First-principles data

## Si(100)(2×1) with two F atoms per dimer (one on each Si), etch step F2(g) → F (on a further Si and a further Si) + F (on the site's neighbour Si), with the surface's Si-Si parted (the first reaction of F2 near the Si-Si dimer bond of (*O)2(*SiF)SiF; O inserted in two of its back bonds), cell area 1.18 nm²
RPBE//r2SCAN+rVV10 results
remark: r2SCAN+rVV10 missed its lab check on barriers; another bond may react more easily
activation energy from the adsorbed state: 0.13 eV
ΔE$_{TS}$ vs. isolated reactants: 0.28 eV
backward barrier: 5.88 eV
overall E$_a$ (max. rise from any state to a later state): 0.28 eV

## OH-covered a-SiO$_2$ with 4.1 OH nm⁻², reaction O-H* + O-SiPh(OMe)2* → (O)2SiPh(OMe)* + MeOH (later ligand exchange; following O-H* + SiPh(OMe)3 → O-SiPh(OMe)2* + MeOH; the grafted Si is bonded to one O of the surface), 1.45 nm² supercell
rev-vdW-DF2//r2SCAN+rVV10 results
remark: r2SCAN+rVV10 missed its lab check on barriers; a lower path may exist; may be largely strain; one patch of a glass that a learned potential made
energy barrier: 1.70 eV
ΔE‡_rev (adsorbed products): 0.75 eV

## non-crystalline Si$_3$N$_4$ with 4.3 surface NH$_2$ and 4.3 surface NH per square nanometer, reaction NH2* + iPrOH → OiPr* + NH3 (iPrOH = isopropanol), surface cell area 1.16 nm²
rev-vdW-DF2//r2SCAN+rVV10 results
remark: r2SCAN+rVV10 missed its lab check on barriers; its edge-sharing tetrahedra may be unusually reactive; one patch of a glass that a learned potential made; the slab has a lower form
activation barrier from the adsorbed state: 1.49 eV
saddle-point energy relative to the isolated reactants: 0.65 eV

## otherwise H-covered Si0.5Ge0.5(001)-2×1, reaction Cl* + H* → HCl(g) (recombinative desorption) at the two atoms of one dimer (Si-Cl and Si-H), 2.46 nm² cell
HSE06-D3(BJ)//r2SCAN+rVV10 results
remark: r2SCAN+rVV10 missed its lab check on barriers; no saddle was found; one random arrangement of the alloy
energy barrier: 2.96 eV